Calculated properties

LAK on r2SCAN geometries predicts that an O atom (bonded to 1 In and 3 Ga; to 1 In and 2 Ga without the defect; 3.26 Å from the defect) at interstitial H (charge +1; as a hydroxyl; nearest metals Ga at 2.3 Å, Ga at 2.7 Å, In at 2.7 Å, Ga at 2.8 Å and Ga at 2.9 Å) in amorphous indium-gallium oxide (1:2 In:Ga) (remark: such values missed their lab check; a learned potential made the glass; includes a lasting rearrangement of the glass) has a quadrupole coupling C_Q of ¹⁷O of 3.83 MHz.
HSE predicts that interstitial O next to the H interstitial in monoclinic HfO2 [P2_1/c] (overall spin moment 1 μB when the defect charge is -2, 0 μB when it is -3, metastable arrangement when it is -3) (remark: one charge is never the lowest (negative U); the pair isn't bound at some charges) has a transition level above valence band (-2/-3) of 3.60 eV and a transition level below conduction band (-2/-3) of 2.12 eV.
PBEsol on r2SCAN geometries gives Ge diffusing by the vacancy mechanism in AlTa2C [P6_3/mmc] (on the Al sublattice, in a pair with one Al vacancy) (remark: not checked against measurements; activation energies built on it missed their lab check) a migration barrier (within the (001) plane) of 0.74 eV and a top of the highest hop in which the guest moves (above the lowest guest-vacancy pair) of 0.48 eV.
DD-RSH-CAM gives the W interstitial in AlGa7As8 [F-43m] (alloy with an ordered atomic arrangement) (remark: a lower state may be missing; this method missed its lab check on levels) an emission width at 300 K (hole capture at charge 0) of 0.22 eV.
transition-state theory with Eckart tunneling on PW6B95-D3(BJ)//ωB97X-D3(BJ) gives the gas-phase silylation Ni(Me-amd)2 + SiH4 → Ni(Me-amd)(SiH3) + HMe-amd (HMe-amd: N,N'-dimethylacetamidine, Me-amd: N,N'-dimethylacetamidinate) (remark: not checked against measurements; needs a change of spin, so may be far slower) a log10 of the rate constant in cm³ molecule⁻¹ s⁻¹ (100 °C, triplet path, high-pressure limit) of -24.3, a log10 of the rate constant in cm³ molecule⁻¹ s⁻¹ (200 °C, triplet path, high-pressure limit) of -21.7, a log10 of the rate constant in cm³ molecule⁻¹ s⁻¹ (300 °C, triplet path, high-pressure limit) of -19.9 and a log10 of the rate constant in cm³ molecule⁻¹ s⁻¹ (400 °C, triplet path, high-pressure limit) of -18.6.
r²SCAN gives manganese-doped zinc blende ZnO, 16.7 at.% on the cation sublattice (zero stress, one Zn40Mn8O48 special quasirandom structure (SQS)) (remark: not checked against measurements; a structure has almost no gap, so the k-mesh may be too coarse; an electronic state is unsure) an energy relative to the wurtzite phase of 17.0 meV per formula unit.
r2SCAN ΔSCF on r2SCAN+rVV10 geometries predicts that a surface O atom (bonded to 3 Al; 1.3 Å below the adsorbate-free surface's top heavy atom) beside intact adsorbed MeOH on clean surface of Al2O3 in the amorphous phase (0.90 nm⁻² coverage) (remark: one small patch, and a learned potential made the glass; at best metastable, as a reacted form is lower) has a core-level O 1s binding energy (from the vacuum level of the adsorbate-free surface, calibrated to one measured line) of 537.42 eV, a core-level O 1s binding-energy shift (relative to the substrate's own line) of 0.55 eV, an initial-state part of the O 1s shift (relative to the substrate's own line) of 0.45 eV and a final-state (screening) part of the O 1s shift (relative to the substrate's own line) of 0.10 eV.
r²SCAN gives H interstitial near the interface of SiO2 and Si0.5Ge0.5(001) strained to Si (5.4 Å from interface 1 in a-SiO2, bonded to 1 O for q = +1 and to 1 Si for q = -1) (remark: one site in one model; one charge is only metastable; its depth differs with its charge; the same calculation in HSE06 missed its lab check) a transition level above valence band of Si0.5Ge0.5 (+1/0) of 0.63 eV and a transition level above valence band of Si0.5Ge0.5 (0/-1) of -0.35 eV.
PBEsol on r2SCAN geometries predicts that Mn diffusing by the vacancy mechanism in W2C [P-31m] (on the W sublattice, in a pair with one W vacancy) (remark: not checked against measurements) has a solute-vacancy binding energy (positive if they attract) of 0.17 eV.
r²SCAN predicts that an P atom dissolved interstitially in amorphous W64B20N16 (seeded in the largest open-volume sites and relaxed, site-averaged) (remark: a learned potential made the glass) has a Bader charge of P (at rest) of -0.92 e, a Bader volume of P (at rest) of 14.7 Å³, a magnetic moment of P (at rest) of 0 μB and a distance from P to its nearest atom (at rest) of 2.14 Å.
PBEsol on HSE06 geometries predicts that Ir on Ti's site in tetragonal SrTiO3 [I4/mcm] (charge 0, spin 1/2, about C1 symmetry) (remark: some of the distortion may be the host's own) has a net spin on all the Ir atoms of 0.53 electrons, a net spin on all the O atoms of 0.45 electrons, a net spin on all the Sr atoms of 0.01 electrons and a net spin on all the Ti atoms of 0.02 electrons.
TASK on r2SCAN geometries gives InGaZnO4 (R3m) doped with tantalum to 7.7×10²⁰ atoms/cm³ (6.25% of the zinc sites) (Ga/Zn layer-ordered crystal, periodic neutral dopants on C_s sites, pristine r2SCAN cell, no SOC) (remark: not checked against measurements) a dopant scattering potential for electrons (rms matrix element times cell volume, between states 0.60 Å⁻¹ apart and 1.09 eV from the band edge) of 38 eV Å³.
r2SCAN+rVV10 gives the reaction O-Y(MeCp)2* + H2O → O-Y(MeCp)(OH)* + MeCpH (co-reactant's ligand exchange; following O-H* + Y(MeCp)3 → O-Y(MeCp)2* + MeCpH; the grafted Y is bonded to one O and one OH of the surface) on bixbyite Y2O3(111) with a bridging hydroxyl coverage of 3.1 OH/nm² (1.94 nm² supercell) a H-C distance at the transition state (a bond that the reaction forms) of 1.28 Å, a Y-O distance at the transition state (a bond that the reaction forms) of 2.15 Å, a O-H distance at the transition state (a bond that the reaction breaks) of 1.41 Å, a Y-C distance at the transition state (a bond that the reaction breaks, shortest of 5) of 2.93 Å, a Y-C distance at the transition state (a bond that the reaction breaks, longest of 5) of 3.91 Å and a lower bound on the transition state's imaginary frequency of 732 cm-1.
HSE06-D3(BJ)//r2SCAN+rVV10 gives the reaction Zr* + 4 F* + H(Me2amd)(g) → Zr vacancy + ZrF3(Me2amd)(g) + HF(g) (Me2amd = N,N'-dimethylacetamidinate) at a top Zr atom (originally bonded to 6 F; already out on the surface, 6.4 Å from its lattice site) on fluorinated (-111) surface of monoclinic ZrO2 with 18.0 F atoms per nm² (restructured surface, 1.33 nm² supercell) (remark: r2SCAN+rVV10 missed its lab check on which materials etch; the surface has many rebuilt forms, and lower ones may exist; the surface is metastable, as it has a lower form) an overall reaction energy per atom removed of 2.69 eV.
RPBE on r2SCAN+rVV10 geometries gives a tetragonal PbZr0.5Ti0.5O3(001) thin film (space group P4mm) with vanadium (001) top and bottom electrodes shorted together (16 cation planes thick, ending in (Zr,Ti)O2 below and PbO above, ordered alloy, bcc V strained to fit the film, single domain) (remark: not checked against measurements; the electrode is strained by up to 5.3%; an interface reacted; an energy is sensitive to spin) an energy difference between the polarities (polarized up minus down) of 0.07 J/m².
HSE06 ΔSCF gives a Si atom (bonded to 3 O at 1.63 to 1.64 Å and 1 Si at 2.32 Å; bonded to the added O; 0.3 Å into the Si from the interface) at a regular Si-Si bond with added O (charge 0; 1.5 Å into the Si from the interface) in a stack of Si(001)–SiO2 interface model 3 (remark: atoms' shifts narrowly missed their lab check; one small model of the interface; the frozen core made Si's shifts 12% too large in test molecules) a core-level Si 2p binding-energy shift (relative to the same atom without the defect) of 0.98 eV.